With the Bethe-Salpeter equation (on r2SCAN's bands), we obtain for CeTh3O8 [R-3m] a binding energy of the lowest singlet exciton by the Bethe-Salpeter equation of 0.690 eV, a height of the lowest singlet exciton above the lowest triplet of 111.7 meV, a best-polarised oscillator strength of the first bright exciton of 0.5 per nm³, a total oscillator strength of the first bright exciton of 0.34 per nm³, a separation of the lowest singlet from the first that isn't dark of 17 meV and a height of the first bright exciton above the lowest singlet of 17 meV.

With the Bethe-Salpeter equation (on r2SCAN's bands), we obtain for CsBrF$_{4}$ [Immm] a binding energy of the lowest singlet exciton by the Bethe-Salpeter equation of 3.593 eV, a height of the lowest singlet exciton above the lowest triplet of 823.2 meV, a best-polarised oscillator strength of the first bright exciton of 1.06 per nm³, a total oscillator strength of the first bright exciton of 0.35 per nm³, a separation of the lowest singlet from the first that isn't dark of 2174 meV and a height of the first bright exciton above the lowest singlet of 2240 meV.

Calculations on SrAl2Sb2O7 [R32] with the Bethe-Salpeter equation (on r2SCAN's bands) yield a binding energy of the lowest singlet exciton by the Bethe-Salpeter equation of 0.942 eV, a height of the lowest singlet exciton above the lowest triplet of 684.2 meV, a best-polarised oscillator strength of the first bright exciton of 7.92 per nm³, a total oscillator strength of the first bright exciton of 5.28 per nm³, a separation of the lowest singlet from the first that isn't dark of 0.000 meV and a height of the first bright exciton above the lowest singlet of 0.000 meV.

Calculations on CaBr$_{2}$·2H$_{2}$O [C2/m] with the Bethe-Salpeter equation (on r2SCAN's bands) yield a binding energy of the lowest singlet exciton by the Bethe-Salpeter equation of 0.988 eV, a height of the lowest singlet exciton above the lowest triplet of 208.6 meV, a best-polarised oscillator strength of the first bright exciton of 3.89 per nm³, a total oscillator strength of the first bright exciton of 1.30 per nm³, a separation of the lowest singlet from the first that isn't dark of 0.000 meV and a height of the first bright exciton above the lowest singlet of 0.000 meV.

With the Bethe-Salpeter equation (on r2SCAN's bands), we obtain for Ba2OTe [P4/nmm] a binding energy of the lowest singlet exciton by the Bethe-Salpeter equation of 0.222 eV, a separation of the lowest singlet from the first that isn't dark of 222 meV and a height of the lowest singlet exciton above the lowest triplet of 0.400 meV.

Calculations on AlNdCaO$_{4}$ [Cmcm] (gap: G0W0) with the Bethe-Salpeter equation (on r2SCAN's bands) yield a binding energy of the lowest singlet exciton by the Bethe-Salpeter equation of 0.362 eV and a separation of the lowest singlet from the first that isn't dark of 362 meV.

Calculations on pyrochlore Sc$_{2}$Ge$_{2}$O$_{7}$ with the Bethe-Salpeter equation (on r2SCAN's bands) yield a binding energy of the lowest singlet exciton by the Bethe-Salpeter equation of 0.898 eV, a height of the lowest singlet exciton above the lowest triplet of 21.8 meV, a best-polarised oscillator strength of the first bright exciton of 0.5 per nm³, a total oscillator strength of the first bright exciton of 0.49 per nm³, a separation of the lowest singlet from the first that isn't dark of 161 meV and a height of the first bright exciton above the lowest singlet of 161 meV.

Calculations on K2TiSi3O9 [R3] with the Bethe-Salpeter equation (on r2SCAN's bands) yield a binding energy of the lowest singlet exciton by the Bethe-Salpeter equation of 2.170 eV, a height of the lowest singlet exciton above the lowest triplet of 218.8 meV, a best-polarised oscillator strength of the first bright exciton of 0.2 per nm³, a total oscillator strength of the first bright exciton of 0.17 per nm³, a separation of the lowest singlet from the first that isn't dark of 22 meV and a height of the first bright exciton above the lowest singlet of 137 meV.

With the Bethe-Salpeter equation (on r2SCAN's bands), we obtain for GaBaF$_{5}$ [P2$_{1}$2$_{1}$2$_{1}$] a binding energy of the lowest singlet exciton by the Bethe-Salpeter equation of 1.516 eV, a height of the lowest singlet exciton above the lowest triplet of 197.9 meV, a best-polarised oscillator strength of the first bright exciton of 0.7 per nm³, a total oscillator strength of the first bright exciton of 0.23 per nm³, a separation of the lowest singlet from the first that isn't dark of 9 meV and a height of the first bright exciton above the lowest singlet of 9 meV.

Calculations on ZrGe$_{2}$O$_{6}$ [P$\bar{3}$1m] with the Bethe-Salpeter equation (on r2SCAN's bands) yield a binding energy of the lowest singlet exciton by the Bethe-Salpeter equation of 0.781 eV, a height of the lowest singlet exciton above the lowest triplet of 12.2 meV, a best-polarised oscillator strength of the first bright exciton of 0.4 per nm³, a total oscillator strength of the first bright exciton of 0.278 per nm³, a separation of the lowest singlet from the first that isn't dark of 56 meV and a height of the first bright exciton above the lowest singlet of 56 meV.

With the Bethe-Salpeter equation (on r2SCAN's bands), we obtain for MgCs$_{4}$I$_{6}$ [Im$\bar{3}$m] a binding energy of the lowest singlet exciton by the Bethe-Salpeter equation of 0.841 eV, a height of the lowest singlet exciton above the lowest triplet of 207.4 meV and a separation of the lowest singlet from the first that isn't dark of 0.000 meV.

Calculations on wurtzite MgSe [P6$_{3}$mc] (gap: HSE06) with the Bethe-Salpeter equation (on r2SCAN's bands) yield a binding energy of the lowest singlet exciton by the Bethe-Salpeter equation of 0.173 eV, a height of the first bright exciton above the lowest singlet of 0.000 meV, a separation of the lowest singlet from the first that isn't dark of 0.000 meV, a total oscillator strength of the first bright exciton of 0.63 per nm³, a best-polarised oscillator strength of the first bright exciton of 1.9 per nm³ and a height of the lowest singlet exciton above the lowest triplet of 13.3 meV.

With the Bethe-Salpeter equation (on r2SCAN's bands), we obtain for Sr$_{2}$H$_{2}$Te [I4/mmm] a binding energy of the lowest singlet exciton by the Bethe-Salpeter equation of 0.223 eV and a separation of the lowest singlet from the first that isn't dark of 0.000 meV.

Calculations on Hf$_{2}$P$_{2}$O$_{12}$S [Pc] with the Bethe-Salpeter equation (on r2SCAN's bands) yield a binding energy of the lowest singlet exciton by the Bethe-Salpeter equation of 1.702 eV, a height of the lowest singlet exciton above the lowest triplet of 54.8 meV and a separation of the lowest singlet from the first that isn't dark of 130 meV.

Calculations on double perovskite CaBa$_{2}$TeO$_{6}$ (gap: HSE06) with the Bethe-Salpeter equation (on r2SCAN's bands) yield a binding energy of the lowest singlet exciton by the Bethe-Salpeter equation of 0.786 eV, a separation of the lowest singlet from the first that isn't dark of 606 meV and a height of the lowest singlet exciton above the lowest triplet of 280.1 meV.

Calculations on TmSeO$_{3}$Cl [Pnma] with the Bethe-Salpeter equation (on r2SCAN's bands) yield a binding energy of the lowest singlet exciton by the Bethe-Salpeter equation of 1.694 eV, a height of the lowest singlet exciton above the lowest triplet of 940.0 meV, a best-polarised oscillator strength of the first bright exciton of 2.95 per nm³, a total oscillator strength of the first bright exciton of 0.98 per nm³, a separation of the lowest singlet from the first that isn't dark of 0.000 meV and a height of the first bright exciton above the lowest singlet of 0.000 meV.

With the Bethe-Salpeter equation (on r2SCAN's bands), we obtain for SmO$_{2}$H$_{2}$Br [P2$_{1}$/m] a binding energy of the lowest singlet exciton by the Bethe-Salpeter equation of 0.542 eV, a height of the lowest singlet exciton above the lowest triplet of 66.7 meV and a separation of the lowest singlet from the first that isn't dark of 366 meV.

Calculations on Ti$_{3}$Sr$_{4}$O$_{10}$ [I4/mmm] with the Bethe-Salpeter equation (on r2SCAN's bands) yield a binding energy of the lowest singlet exciton by the Bethe-Salpeter equation of 0.306 eV, a height of the lowest singlet exciton above the lowest triplet of 12.6 meV, a best-polarised oscillator strength of the first bright exciton of 0.4 per nm³, a total oscillator strength of the first bright exciton of 0.30 per nm³, a separation of the lowest singlet from the first that isn't dark of 0.000 meV and a height of the first bright exciton above the lowest singlet of 0.000 meV.

With the Bethe-Salpeter equation (on r2SCAN's bands), we obtain for scheelite-type VYO$_{4}$ [I4$_{1}$/a] a binding energy of the lowest singlet exciton by the Bethe-Salpeter equation of 1.225 eV, a height of the lowest singlet exciton above the lowest triplet of 161.2 meV and a separation of the lowest singlet from the first that isn't dark of 224 meV.

With the Bethe-Salpeter equation (on r2SCAN's bands), we obtain for Ca3WO6 [R-3] a binding energy of the lowest singlet exciton by the Bethe-Salpeter equation of 1.602 eV, a height of the lowest singlet exciton above the lowest triplet of 319.1 meV, a separation of the lowest singlet from the first that isn't dark of 439 meV and a height of the first bright exciton above the lowest singlet of 572 meV.

Calculations on CaTi2SnO6 [Amm2] with the Bethe-Salpeter equation (on r2SCAN's bands) yield a binding energy of the lowest singlet exciton by the Bethe-Salpeter equation of 0.331 eV, a height of the lowest singlet exciton above the lowest triplet of 2.8 meV, a separation of the lowest singlet from the first that isn't dark of 202 meV and a height of the first bright exciton above the lowest singlet of 202 meV.

Calculations on monoclinic NbInO$_{4}$ with the Bethe-Salpeter equation (on r2SCAN's bands) yield a binding energy of the lowest singlet exciton by the Bethe-Salpeter equation of 0.748 eV, a height of the lowest singlet exciton above the lowest triplet of 103.6 meV, a best-polarised oscillator strength of the first bright exciton of 2.2 per nm³, a total oscillator strength of the first bright exciton of 0.75 per nm³, a separation of the lowest singlet from the first that isn't dark of 104 meV and a height of the first bright exciton above the lowest singlet of 104 meV.

Calculations on Ca4Al2Si2O11 [C2] with the Bethe-Salpeter equation (on r2SCAN's bands) yield a binding energy of the lowest singlet exciton by the Bethe-Salpeter equation of 0.725 eV, a best-polarised oscillator strength of the first bright exciton of 0.58 per nm³, a total oscillator strength of the first bright exciton of 0.19 per nm³, a separation of the lowest singlet from the first that isn't dark of 0.000 meV and a height of the first bright exciton above the lowest singlet of 0.000 meV.